DFT results

| crystal | symmetry | system | theory | remark | result |
|---|---|---|---|---|---|
| α-alumina | - | complex of a F atom occupying an O lattice site and a C atom occupying an Al lattice site (F_O–C_Al), in its lowest form at each charge | HSE06 | the supercell may bias an open shell's anisotropy; not checked against measurements | change in formation energy at a hydrostatic volume change of -1.5% (charge +1, Fermi level at the valence band top) -1 meV; change in formation energy at a hydrostatic volume change of +1.5% (charge +1, Fermi level at the valence band top) -10 meV; change in formation energy at -2% biaxial strain in the (001) plane (charge +1, Fermi level at the valence band top) -274 meV; change in formation energy at -1% strain under uniaxial stress along [100] in the most favourable orientation (charge +1, Fermi level at the valence band top) -56 meV; change in formation energy at +1% strain under uniaxial stress along [100] in the most favourable orientation (charge +1, Fermi level at the valence band top) 65 meV |
| gas-phase In(SH)2⁺ production via e⁻ + In(SH)3 → In(SH)2⁺ + SH + 2e⁻ | - | - | ωB97M-V//ωB97X-D3(BJ) | not checked against measurements | thermochemical threshold energy at 0 K 10.22 eV |
| TiO2 in the rutile structure | - | (100) film strained 25% of the way to the lattice of SnO2, space group Pnn2, the ideal rutile cell's axes, single domain at 0 K and fixed strain | r2SCAN+rVV10 with PBEsol's Born charges and ε∞ | this method missed its lab check; functionals disagree on how polar it is; the cell is polar, so this may be a frozen ferroelectric's response; undoped rutile TiO2 comes out much too soft | mean static permittivity 357; static permittivity normal to the film 258; static permittivity along a 258; static permittivity along b 390; static permittivity along c 422 |
| reaction 5 Al(N(CH3)2)3(g) + Ti(N(CH3)2)2Cl2(g) → Al3Ti(s) + 2 AlCl(g) + 17 CH3NCH2(g) + 17/2 H2(g) | - | - | rev-vdW-DF2 | this method missed its lab check, putting depositions too far uphill | electronic reaction energy 27.08 eV; reaction free energy with each gas at 1 bar (200 °C) 8.69 eV; reaction free energy with each gas at 1 bar (300 °C) 5.51 eV; reaction free energy with each gas at 1 bar (400 °C) 2.30 eV |
| amorphous HfO2 with 6.7 OH per nm² | - | reaction O-H* + HfCl4 → O-HfCl3* + HCl at a full inhibitor layer of iodoethane (bound by EtI → C2H5* + I*; 1.7 per nm²), less one molecule per cell,, 1.19 nm² cell, gas at 10 Pa | transition-state theory on HSE06-D3(BJ)//r2SCAN+rVV10 | not checked against measurements; one patch of a glass that a learned potential made; with estimated vibrations | Arrhenius activation energy of the reaction from the adsorbed state (250 °C) 1.53 eV; log10 of the rate constant of the reaction from the adsorbed state in s⁻¹ (250 °C) -1.6; log10 of the reverse rate constant in s⁻¹ (250 °C) 4.6; Arrhenius activation energy of desorption of the gaseous product (250 °C) 0.54 eV; log10 of the rate constant of desorption of the gaseous product in s⁻¹ (250 °C) 9.0; log10 of the reaction probability per collision (250 °C) 0.0 |
| CoSi2 | Fm-3m | free-standing 1.84 nm thick (111) film, 18 atomic layers, both faces Si-terminated and cut 0.77 Å above the next Co layer, with 8.2 F atoms/nm² adsorbed in an ordered layer on the top face | RPBE on rescaled r2SCAN geometries | this method missed its lab check on elements' work functions; partly reconstructed from the ideal cut | work function (mean of the top and bottom faces) 5.81 eV |
| association complex formed by MoO2F2 and AlH(CH3)2 in the gas phase before they exchange ligands to yield MoH(O)2F and Al(CH3)2F | - | singlet | ωB97X-D3(BJ) | - | Al-F distance (bond that the reaction forms) 3.81 Å; Al-F Mayer bond order (bond that the reaction forms) 0.00 |
| parallel bilayer of HfSe2 midway between AbC AbC and AbC BcA stacking | - | sites lettered from the bottom, anions in capitals | r2SCAN+rVV10 | not checked against measurements | energy relative to AbC AbC stacking 26.10 meV per unit cell; interlayer spacing between the facing atomic planes 3.286 Å |
| gas-phase dissociative ionization e⁻ + dmap → (CH3)2NCH2C(O)CH3 + H⁺ + 2 e⁻ | - | parent molecule: 1-dimethylamino-2-propoxyl radical | CCSD(T)//ωB97X-D3(BJ) | not checked against measurements | thermochemical threshold energy at 0 K 14.15 eV |
| vapor-phase H2 addition to WO2Cl2 producing WH(O)(OH)Cl2 | - | - | transition-state theory with Eckart tunneling on ωB97M-V//ωB97X-D3(BJ) | not checked against measurements; may be far slower at low pressure | log10 of the rate constant in cm³ molecule⁻¹ s⁻¹ (100 °C, high-pressure limit) -32.5; log10 of the rate constant in cm³ molecule⁻¹ s⁻¹ (200 °C, high-pressure limit) -28.4; log10 of the rate constant in cm³ molecule⁻¹ s⁻¹ (300 °C, high-pressure limit) -25.6; log10 of the rate constant in cm³ molecule⁻¹ s⁻¹ (400 °C, high-pressure limit) -23.5 |
| an isolated pair of neutral Ge and I atoms | - | lowest electronic state found, relative to the separate atoms | scalar-relativistic ωB97M-V | not checked against measurements | interaction energy (0.3 Å apart) 10089.1 eV; interaction energy (0.35 Å apart) 6825.9 eV; interaction energy (0.4 Å apart) 4807.8 eV; interaction energy (0.45 Å apart) 3382.7 eV; interaction energy (0.5 Å apart) 2437.8 eV; interaction energy (0.6 Å apart) 1370.9 eV |
| amorphous In-Ga-O with In:Ga = 3:1 | - | O atom (bonded to 2 In and 1 Ga at 1.94 to 2.12 Å), defect-free, quenched sample 4 | LAK on r2SCAN geometries | such values missed their lab check; a learned potential made the glass | quadrupole coupling C_Q of ¹⁷O 4.50 MHz |
| clean Si(100)-p(2×2) surface with asymmetric dimers | - | N atom (bonded to H and 2 Si, and to Si of the surface) of intact adsorbed SiMe3(NHSiMe3), coverage 0.85 per nm² | HSE06 ΔSCF on r2SCAN+rVV10 geometries | not checked against measurements; at best metastable, as a reacted form is lower | core-level N 1s binding-energy shift (relative to N bonded to H and 2 Si in gaseous SiMe3(NHSiMe3)) 1.46 eV |
| pristine W(110) | - | MoCl5 adsorbed on a full inhibitor layer of butyltrihydroxysilane (bound by Si(nBu)(OH)3 → SiC4H11O3* + ½ H2; 5.4 per nm²), 1.48 nm² cell | transition-state theory on r2SCAN+rVV10 | not checked against measurements; each molecule is taken to wait as the bound ion; the adsorbed precursor is ionized, so this holds only at about one per cell; with estimated vibrations | Arrhenius activation energy of molecular desorption (400 °C) 1.72 eV; log10 of the prefactor of molecular desorption in s⁻¹ (400 °C) 16.8; log10 of the rate constant of molecular desorption in s⁻¹ (250 °C) 0.2; log10 of the rate constant of molecular desorption in s⁻¹ (400 °C) 3.9; log10 of the rate constant of molecular desorption in s⁻¹ (550 °C) 6.3 |
| substitutional F at the O site in amorphous Ga2O3 | - | charge +1, as a fluoride ion, with F bonded to Ga at 1.94 Å, Ga at 1.96 Å, Ga at 2.19 Å | r²SCAN | a learned potential made the glass | highest harmonic wavenumber of the defect's atoms, with the host held 405 cm-1; Bader charge of that F -0.79 e |
| disilicon dinitride oxide (Si2ON2) | Cmc2_1, No. 36 | Li atom occupying a Si lattice site (Li_Si) | HSE06 | the host's gap may be too narrow | transition level above valence band (-2/-3) 2.89 eV; transition level below conduction band (-2/-3) 3.71 eV |
| amorphous In-Zn-O with In:Zn = 1:2 | - | O atom (of those within 4 Å) whose 1s level changes most at an O vacancy (charge 0) | HSE06 ΔSCF on r2SCAN geometries | not checked against measurements; a learned potential made the glass; some sites may ionize in a larger cell; some sites aren't minima in HSE06; some sites include a lasting rearrangement of the glass | core-level O 1s binding-energy shift (relative to its element's mean in the defect-free film, mean over 8 sites) -0.14 eV; core-level O 1s binding-energy shift (relative to its element's mean in the defect-free film, lowest of 8 sites) -0.74 eV; core-level O 1s binding-energy shift (relative to its element's mean in the defect-free film, highest of 8 sites) 0.59 eV; scatter (1σ) of the core-level O 1s binding-energy shift (over 8 sites) 0.41 eV |
| the gas-phase dissociative electron attachment e⁻ + NbOF2 → NbF2 + O⁻ | - | - | CCSD(T)//ωB97X-D3(BJ) | not checked against measurements; some of this molecule's thresholds have a large triples correction | thermochemical threshold energy at 0 K 5.94 eV |
| Ti2AlC | P63/mmc | Cu migration by the vacancy mechanism, on Al's site, paired with a vacancy of Al | PBEsol on r2SCAN geometries | the same calculation in r2SCAN missed its lab check; diffusion in real samples may be far faster | activation energy of diffusion with equilibrium vacancies (against bulk Al) 3.80 eV |
| am-InGaZnO4 | - | O atom (bonded to 1 In and 3 Zn; 2.89 Å from the defect) at interstitial H (charge -1; as H on metal; nearest metals Zn at 1.7 Å, Zn at 1.7 Å, Ga at 2.8 Å, Zn at 3.4 Å and Ga at 3.5 Å) | r²SCAN | not checked against measurements; a learned potential made the glass; usually not the lowest form at this charge; includes a lasting rearrangement of the glass; without the cell's charged background, about 0.2 eV higher per unit of positive charge; with the core hole its sign may differ | initial-state O 1s binding-energy shift (relative to its element's mean in the defect-free film) 0.03 eV; initial-state O 1s binding-energy shift (relative to the same atom without the defect) -0.07 eV |
| dissociation equilibrium [Ba(H2O)9]²⁺ ⇄ H⁺ + [Ba(OH)(H2O)7]⁺ + H2O in aqueous medium | - | - | LC-ωPBE-D3(BJ)/SMD//B3LYP-D4 with no outer waters and a literature proton hydration energy | the same calculation in ωB97M-V/SMD missed its lab check; the method's mean absolute error on like measurements is 4.1 log units | pKa at 25 °C 16.8 |
| amorphous SiO2 with 4.1×10¹⁴ OH/cm² | - | tricarbonyl(trimethylenemethane)ruthenium adsorbed, 1.45 nm² cell, gas at 10 Pa | transition-state theory on r2SCAN+rVV10 | not checked against measurements; one patch of a glass that a learned potential made; the reference surface relaxed to a lower form; the slab has a lower form | log10 of the equilibrium fractional coverage by the intact molecule, ignoring reactions (250 °C) -6.3 |
| lanthanum sesquicarbide (La2C3) | I-43d, No. 220 | r2SCAN structure | r²SCAN | - | product ρλ of resistivity and mean free path (constant mean free path) 45.6 ×10⁻¹⁶ Ω m² |
| P-doped 3C-SiC (F-43m) with 3.7% of the Si sites substituted (1.8×10²¹ cm⁻³) | - | periodic array of neutral dopants, at the undoped r2SCAN lattice, no spin-orbit coupling | r²SCAN | the same calculation in HSE06 missed its lab check | computed change in the band gap on doping (between the host-like band edges) -0.025 eV |